{"formula": "monoclinic Ag2Au2AsP3O8", "sg": "#6", "xc": "OFR2", "remark": "doubtful: it includes the strain energy of another functional's geometry", "AgAuP2O4–AgAuAs2O4 mixing energy (Pm endmembers as reference) [meV per atom]": 12.60}